DFT results

- PbBiCrTiO₆ (R3): r²SCAN+U ΔH_f -2.17 eV atom⁻¹